DFT results

one additional Rh atom in normal-density a-SiO₂ (bond-switching model), q = +1 e, Fermi level in mid-gap, arithmetic mean over the global-minimum sites of the cells / PBEsol on r2SCAN geometries (remark: not checked against measurements; the glass is a bond-switching model) / incorporation energy with respect to bulk Rh: 4.76 eV / solution energy relative to an isolated Rh atom: -1.91 eV
Pd2Si [P-62m], interstitial C, most stable site, C next to 2 Si and 3 Pd, C taken from CH4 with release of H2 / r2SCAN+rVV10 on rescaled r2SCAN geometries (remark: not checked against measurements) / solution energy without ZPE correction: 3.74 eV / impurity solution energy after r2SCAN zero-point correction: 3.17 eV
ZrB₂ [P6/mmm, #191], point defect Cᵢ, ground-state site, C–B coordination number 2, carbon uptake from CH₄ with H₂ evolution / RPBE on rescaled r2SCAN geometries (remark: not checked against measurements) / solution energy without ZPE correction: 5.80 eV / impurity solution energy after r2SCAN zero-point correction: 5.30 eV
an extra Ni atom in amorphous GeSe, charge 0, mean over cells' lowest sites / HSE06 on r2SCAN geometries (remark: not checked against measurements; a learned potential made the glass) / solution energy relative to an isolated Ni atom: -3.73 eV
Ni₂Si [Pnma, #62], point defect Beᵢ / DFT (r2SCAN) (remark: not checked against measurements) / heat of solution of Be from bulk beryllium: 2.19 eV
WN [Pm-3m], interstitial O, most stable site, O takes a site of N and pushes that atom out, O next to 4 W, host N displaced off the lattice sites, O taken from O2 gas / DFT (r2SCAN) (remark: not checked against measurements; the lowest interstitial has a host atom off its site, which may take a high barrier to reach; in the undisturbed crystal it would dissolve less, bind to vacancies much more strongly and perhaps move faster) / solution energy without ZPE correction: -2.15 eV / ZPE-corrected solution energy: -2.11 eV
ScAl [Pm3̄m, #221], V_Al–Ar complex, Ar with 8 Sc and 1 Al neighbors, including vacancy formation, chemical potentials from gaseous Ar and pure Al / DFT (r2SCAN) (remark: not checked against measurements) / solution energy without ZPE correction: 5.61 eV / ZPE-corrected solution energy: 5.64 eV
TaC [Fm-3m], interstitial Sn / optB86b-vdW on r2SCAN geometries (remark: not checked against measurements; it pushes an atom of C off its site) / heat of solution of Sn from bulk tin: 12.80 eV
TiN [Fm-3m], interstitial Re / DFT (r2SCAN) (remark: not checked against measurements) / heat of solution of Re from bulk rhenium: 11.11 eV
PtAl2 [Fm-3m], V on Pt's site, rich limits set by the pure elements or spontaneous vacancies, ignoring other compounds / optB86b-vdW on r2SCAN geometries (remark: not checked against measurements) / heat of solution of bulk vanadium at the Pt-rich limit: 4.48 eV / heat of solution of bulk vanadium at the Al-rich limit: 1.83 eV
Nb4N3 [I4/mmm], Sn on Nb's site, the lowest of the inequivalent sites, rich limits set by the pure elements or spontaneous vacancies, ignoring other compounds / PBEsol on r2SCAN geometries (remark: not checked against measurements) / heat of solution of bulk tin at the Nb-rich limit: 4.32 eV / heat of solution of bulk tin at the N-rich limit: 2.28 eV
RuSi [Pm-3m], He trapped at a vacancy of Si, He next to 8 Ru and 6 Si, including the vacancy's formation, He taken from He gas, removed Si referred to the pure element / r2SCAN+rVV10 on rescaled r2SCAN geometries (remark: not checked against measurements) / solution energy without ZPE correction: 1.92 eV / impurity solution energy after r2SCAN zero-point correction: 2.02 eV
TiSi [Pnma, #62], vanadium incorporated on the Si sublattice, rich limits from the elemental reference phases or the onset of spontaneous vacancy formation, neglecting secondary compound phases / DFT (r2SCAN) (remark: not checked against measurements) / heat of solution of bulk vanadium at the Ti-rich limit: 0.94 eV / heat of solution of bulk vanadium at the Si-rich limit: 2.55 eV
an extra B atom in amorphous Ru50Ti50, relaxed from the largest voids, mean over sites / PBEsol on r2SCAN geometries (remark: not checked against measurements; a learned potential made the glass; an estimate, as the glass settled further at some sites) / incorporation energy with respect to bulk B: -0.80 eV / saddle-point solution energy of the lowest-barrier hop vs. bulk B: 0.09 eV
ZrC [Fm3̄m, #225], point defect Si_C / PBEsol on r2SCAN geometries (remark: not checked against measurements) / Si impurity formation energy, referenced to bulk Si and diamond: 2.37 eV
HfC [Fm3̄m, #225], point defect Clᵢ, ground-state site, kick-out geometry with Cl on the C site, Cl neighbors: 6 Hf and 2 C, matrix C shifted off-lattice, Cl source: HCl, by-product: H₂ / DFT (r2SCAN) (remark: not checked against measurements) / solution energy without ZPE correction: 5.16 eV / ZPE-corrected solution energy: 5.17 eV
W₂C [P3̄1m, #162], point defect Znᵢ / PBEsol on r2SCAN geometries (remark: not checked against measurements) / heat of solution of Zn from bulk zinc: 4.12 eV
interstitial Hf in amorphous Cu₅₀Ta₅₀, seeded in the largest open-volume sites and relaxed, site-averaged / DFT (r2SCAN) (remark: not checked against measurements; a learned potential made the glass) / incorporation energy with respect to bulk Hf: 0.35 eV
MoC [P6̄m2, #187], point defect Cd_Mo, rich limits from the elemental reference phases or the onset of spontaneous vacancy formation, neglecting secondary compound phases / PBEsol on r2SCAN geometries (remark: not checked against measurements) / heat of solution of bulk cadmium at the Mo-rich limit: 5.39 eV / heat of solution of bulk cadmium at the C-rich limit: 4.94 eV
Ni2Al3 [P-3m1], Ag on Al's site, the lowest of the inequivalent sites, rich limits set by the pure elements or spontaneous vacancies, ignoring other compounds / optB86b-vdW on r2SCAN geometries (remark: not checked against measurements) / heat of solution of bulk silver at the Ni-rich limit: 0.59 eV / heat of solution of bulk silver at the Al-rich limit: 1.62 eV
AuAl₂ [Fm3̄m, #225], V_Au–B complex, relative to the defect-free crystal, B adjacent to 8 Al, B₂H₆ as B source and H₂ as by-product, pure Au as reservoir for the removed Au / r2SCAN+rVV10 on rescaled r2SCAN geometries (remark: not checked against measurements) / solution energy without ZPE correction: 1.99 eV / impurity solution energy after r2SCAN zero-point correction: 1.61 eV
interstitial La in amorphous Ta₄N₅, seeded in the largest open-volume sites and relaxed, site-averaged / DFT (r2SCAN) (remark: not checked against measurements; a learned potential made the glass; an estimate, as the glass settled further at some sites) / incorporation energy with respect to bulk La: -0.85 eV
NbN [P6̄m2, #187], point defect Y_Nb / optB86b-vdW on r2SCAN geometries (remark: not checked against measurements) / defect formation energy of dissolved Y, chemical potentials fixed by bulk Y and bulk Nb: 1.12 eV
interstitial Ti in amorphous HfAl₂O₅, q = +4 e, Fermi level in mid-gap, arithmetic mean over the global-minimum sites of the cells / HSE06 on r2SCAN geometries (remark: not checked against measurements; a learned potential made the glass; the glass settled further in some cells) / solution energy relative to an isolated Ti atom: -8.12 eV